DFT results

α-quartz SiO2, boron–zirconium complex (B_Si–Zr_Si), in the q = -1 charge state by DFT (r2SCAN) → QTAIM charge of a single O atom 3.2 Å away from the defect centre -1.47 e, QTAIM charge of a single Si atom 3.2 Å away from the defect centre 3.22 e, QTAIM charge of a single Si atom 3.5 Å away from the defect centre 3.22 e, QTAIM charge of a single Si atom 3.7 Å away from the defect centre 3.22 e, QTAIM charge of a single Si atom 3.8 Å away from the defect centre 3.22 e, QTAIM charge of a single Si atom 4.1 Å away from the defect centre 3.22 e
amorphous Al2O3 with 7.2 OH groups/nm², surface O atom (bonded to H and 2 Al; donating an H bond to O; 2.5 Å below the adsorbate-free surface's top heavy atom) beside intact adsorbed SiH2, adsorbed at a surface density of 0.90 × 10¹⁴ per cm² by r2SCAN on r2SCAN+rVV10 geometries (remark: one small patch, and a learned potential made the glass; the surface is metastable, as it has a lower form; at best metastable, as a reacted form is lower; a bond of the surface opens) → ground-state Bader charge of O -1.59 e, Bader atomic charge q(O) in the core-hole final state, hole charge counted -0.94 e
adsorbate-free β-Ga2O3(010), surface O atom (bonded to 2 Ga, and to Hf of the adsorbate; 0.1 Å above the adsorbate-free surface's top heavy atom) beside the adsorbed product of the step HfCl4 → HfCl3* + Cl*, adsorbed at a surface density of 0.73 × 10¹⁴ per cm² by r2SCAN on r2SCAN+rVV10 geometries (remark: the surface is metastable, as it has a lower form; the product may have lower forms) → ground-state Bader charge of O -1.27 e, Bader atomic charge q(O) in the core-hole final state, hole charge counted -0.78 e
bare wurtzite ZnO(10-10), surface O atom (bonded to 2 Zn, and to Hf of the adsorbate; 0.6 Å above the adsorbate-free surface's top heavy atom) beside the adsorbed product of the step Hf(NEtMe)4 → Hf(NEtMe)3* + NEtMe*, coverage 0.75 per nm² by r2SCAN on r2SCAN+rVV10 geometries (remark: the product may have lower forms) → ground-state Bader charge of O -1.25 e, Bader atomic charge q(O) in the core-hole final state, hole charge counted -0.78 e
baddeleyite-type HfO2, zirconium–hydrogen complex (Zr_Hf–H_i), in the q = -1 charge state by DFT (r2SCAN) → QTAIM charge of a single O atom 3.9 Å away from the defect centre -1.35 e, QTAIM charge of a single Hf atom 4.9 Å away from the defect centre 2.64 e
amorphous HfO2 capacitor with TiN(001) electrodes and 5.2 excess O atoms per nm², O atom (bonded to 1 Ti at 1.90 Å and 2 Hf at 1.98 to 2.38 Å; 3.0 Å from the defect's centre; 2.3 Å into the amorphous HfO2 from the electrode's outer plane) at interstitial Cl (2.3 Å into the amorphous HfO2 from the electrode's outer plane) in a stack by DFT (r2SCAN) (remark: one small model of the interface; the stack has a lower, rebuilt form; includes a wider rearrangement of the stack) → ground-state Bader charge of O -1.22 e, change in the atom's electron count on creating its core hole, for bands within about 1 eV of the Fermi level 0.00
sinoite (Si2N2O), bismuth dopant on a silicon site, charge +1, atom: O with 1 Si at 1.66 Å and 1 Bi at 1.99 Å, 2.0 Å from the defect by DFT (r2SCAN) → ground-state Bader charge of O -1.29 e, change in O Bader charge relative to the perfect crystal 0.35 e
monoclinic ZrO2, fluorine–hydrogen complex (F_O–H_i), charge 0, on the O site with 3 Zr at 2.05 to 2.16 Å, atom: O with 4 Zr at 2.08 to 2.30 Å, 4.0 Å from the defect by DFT (r2SCAN) → ground-state Bader charge of O -1.34 e, change in O Bader charge relative to the perfect crystal 0.02 e
bixbyite In2O3 (space group #206), zirconium dopant on an indium site, charge +1, on the In site with 6 O at 2.13 to 2.23 Å, atom: O with 1 Zr at 2.10 Å and 3 In at 2.19 to 2.30 Å, 2.1 Å from the defect by DFT (r2SCAN) → ground-state Bader charge of O -1.31 e, change in O Bader charge relative to the perfect crystal -0.02 e
MgO(100) (clean surface), O atom (bonded to C, and to Mg of the surface; accepting an H bond from O) of intact adsorbed acetylacetone (enol), adsorbed at a surface density of 0.71 × 10¹⁴ per cm² by r2SCAN on r2SCAN+rVV10 geometries (remark: at best metastable, as a reacted form is lower; less sure, as electrons probably drifted into a level that the hole pulls down) → Bader atomic charge q(O) in the core-hole final state, hole charge counted -0.74 e, extra electrons in the adsorbate's Bader volumes with the core hole relative to the ground state (overestimate of charge transfer) 0.15
monoclinic Hf1 O4 Zr1 (space group #7), tantalum dopant on a hafnium site, polar o-phase, (001) planes stacked Hf/Zr/Hf/Zr, q = +1 by DFT (r2SCAN) → QTAIM charge of a single O atom 3.4 Å away from the defect centre -1.31 e, ⟨q_Bader⟩ over 2 Zr atoms at 3.5 Å from the defect centre 2.67 e, ⟨q_Bader⟩ over 2 Hf atoms at 3.5 Å from the defect centre 2.66 e, QTAIM charge of a single Zr atom 3.7 Å away from the defect centre 2.68 e, QTAIM charge of a single Hf atom 3.8 Å away from the defect centre 2.66 e
amorphous InGaZnO4 with 6.9 OH groups/nm², surface O atom (bonded to H and Ga, and to Zr of the adsorbate; donating an H bond to O; 1.1 Å below the adsorbate-free surface's top heavy atom) beside intact adsorbed ZrCp(NMe2)3, adsorbed at a surface density of 0.86 × 10¹⁴ per cm² by r2SCAN on r2SCAN+rVV10 geometries (remark: one small patch, and a learned potential made the glass; the surface is metastable, as it has a lower form; at best metastable, as a reacted form is lower) → ground-state Bader charge of O -1.36 e, Bader atomic charge q(O) in the core-hole final state, hole charge counted -0.91 e
additional O atom in a-W4N, most stable position in a single cell, tungsten neighbors at 2.05, 2.06, 2.10 and 2.16 Å by DFT (r2SCAN) (remark: a learned potential made the glass) → net Bader charge of the oxygen atom -1.22 e, estimated oxygen partial volume v_O 7.0 Å3, largest displacement of any host atom (here N) 0.42 Å
clean Ru(0001), O atom (in C4CrO4; bonded to C, and to Ru of the surface; O-C 1.21 Å, O-surface Ru 2.24 Å) of reacted Cr(CO)6 (split into C4CrO4 (on Ru) and 2 × CO (on Ru)), adsorbed at a surface density of 0.99 × 10¹⁴ per cm² by r2SCAN on r2SCAN+rVV10 geometries (remark: other products may be lower) → ground-state Bader charge of O -1.16 e, Bader atomic charge q(O) in the core-hole final state, hole charge counted -0.77 e, extra electrons in the adsorbate's Bader volumes with the core hole relative to the ground state (overestimate of charge transfer) 0.87
clean Mo(110), O atom (in OH; bonded to H, and to 3 Mo of the surface) of reacted H2O (split into OH (on Mo) and H (on Mo)), adsorbed at a surface density of 0.89 × 10¹⁴ per cm² by r2SCAN on r2SCAN+rVV10 geometries (remark: other products may be lower) → ground-state Bader charge of O -1.33 e, Bader atomic charge q(O) in the core-hole final state, hole charge counted -0.93 e, extra electrons in the adsorbate's Bader volumes with the core hole relative to the ground state (overestimate of charge transfer) 0.45
Si(100)-(2×1), with one H on each dimer atom, O atom (in COS; bonded to C) of reacted COS (inserted into a surface Si-Si bond), coverage 0.85 per nm² by r2SCAN on r2SCAN+rVV10 geometries (remark: other products may be lower) → ground-state Bader charge of O -1.11 e
RhSi (space group Pnma), interstitial O, most stable site, O next to 3 Si and 1 Rh by DFT (r2SCAN) → O Bader charge -1.65 e, volume of the O atom's Bader basin 9.7 Å3
RuAl(110) (clean surface), O atom (in CO; bonded to C) of reacted Mo(CO)6 (split into C5MoO5 (on Al and Ru) and CO (on Al and Ru)), adsorbed at a surface density of 1.00 × 10¹⁴ per cm² by r2SCAN on r2SCAN+rVV10 geometries (remark: other products may be lower) → ground-state Bader charge of O -1.11 e, Bader atomic charge q(O) in the core-hole final state, hole charge counted -0.74 e, extra electrons in the adsorbate's Bader volumes with the core hole relative to the ground state (overestimate of charge transfer) 0.97